Calculated properties

Ag3AsS4 [Pmn21], (100) surface, 3.9 Å film | HSE06 | ionization energy: 6.1 eV
Cd3S2Se [Fdd2], (010) surface, 6.3 Å film | HSE06 | calculated bandgap energy: 2.6 eV
Zr6C3N2 [C2/m], neutral missing C atom (v_C) (site 1 of 2), 33-atom cell, from the pure elements | r2SCAN+SOC | E_form: 3.0 eV
Mg2AlGa3S4Se4 [P1] | TASK (remark: doubtful) | m_h* (harmonic average over directions): 1.277 m₀
Ga2PdPt3Y2 [P3m1], neutral Ga self-interstitial (Ga_i), 32-atom cell | LDA | DOS within ~0.4 eV of E_F: 0.453 states/eV per atom
Pd7Ru [Fm-3m] | r2SCAN | DOS within ~0.4 eV of E_F: 1.565 states/eV per atom
SrLi2Na2P2 [R-3m] | rev-vdW-DF2 (remark: doubtful) | m_h* (harmonic average over directions): 0.418 m₀
Ag3Au8Sr [Cm], substitutional Li on the Ag site (Li_Ag) (next to 3 Ag, 12 Au and 1 Sr), 1 in 9 | PBEsol | DOS within ~0.4 eV of E_F: 0.250 states/eV per atom
Nb5Ba2O9 [P4/mmm], substitutional W on the Nb site (W_Nb) (5-fold site), 1 in 10 | r2SCAN+SOC (remark: doubtful: it includes the strain energy of another functional's geometry) | substitution energy E_sub: 2.2 eV
scheelite-type ScVO4 [I41/a], (001) surface, 5.3 Å film | r2SCAN+D3(BJ) | ionization energy: 8.2 eV
Ca5P3H [P63/mcm] | evGW@r2SCAN | calculated max. energy gap near E_F: 1.865 eV | calculated HOMO-LUMO gap: 1.865 eV
Al2SSe2 [Imm2], neutral Se vacancy, 45-atom cell, from the pure elements | PBEsol | E_form: 3.4 eV
Au2Ga2Sn [P63/mmc], (0001) surface, 12.8 Å film | rev-vdW-DF2 (remark: doubtful: it includes the strain energy of another functional's geometry) | surface energy γ: 0.8 J/m²
sodalite-type Al6Cd4O12S, neutral Cd-on-Al antisite (Cd_Al), 46-atom cell, from the pure elements | r2SCAN (remark: doubtful) | E_form: 8.5 eV
Zn6AuPt2 [C2/m] | r2SCAN+SOC (remark: doubtful: it includes the strain energy of another functional's geometry) | formation energy per atom: -0.4 eV per atom
GaInTi6Se [F-43m] | TM | formation energy per atom: -0.3 eV per atom
PdP3 [Im-3], substitutional Se on the P site (Se_P), 1 in 24 | SevenNet-0 (machine-learned potential) | substitution energy E_sub: 0.4 eV
(11-20) Zr3YC2S2 surface [P3m1], 8.6 Å film | r2SCAN | surface energy γ: 2.1 J/m²
Ga4B3As7 [Cm], neutral missing As atom (v_As) (site 6 of 7), 42-atom cell, from the pure elements | r2SCAN+D3(BJ)-ATM (remark: doubtful: it includes the strain energy of another functional's geometry) | E_form: 2.6 eV
zinc-blende BeSe [F-43m], Bi substituting for Be, 1 in 27 | PBEsol (remark: doubtful) | total spin magnetic moment of the cell: 0.249 μ_B | largest local spin magnetic moment μ_spin: 0.045 μ_B
(010) Ga2CoMg surface [P21/c], 10.7 Å film | TM | work function: 4.5 eV
Ti3B4 [Immm] | PBEsol | DOS within ~0.2 eV of E_F: 0.351 states/eV per atom
Cu4Ag3 [R-3m] | MACE-MPA-0 (machine-learned potential) | mean atomic volume: 15 Å^3/atom
NbTiSc2Ge2 [P-4m2] | r2SCAN | DOS within ~0.4 eV of E_F: 0.680 states/eV per atom